- Ag2CdGeSe2Te2 [C2], +1% uniaxial strain along [010]: r²SCAN theoretical bandgap energy 0.2 eV
- MgSn3S2Se2 [R3m]: HSEsol theoretical bandgap energy 0.0 eV